Calculated properties

Within LDA, the (100) surface of NiAgCu2 (space group I-4m2) (7.4 Å film) is found to have a DOS within ~0.2 eV of EF of 0.625 states/eV per atom. A (110) film of CoFe (about 10 Å thick, with Pd for the outermost Fe) was studied in PBE, where its DOS within ~0.2 eV of EF equals 0.855 states/eV per atom, its spin polarization around the Fermi energy equals -60.34 % and its largest local magnetic moment (spin contribution) equals 2.686 μ_B.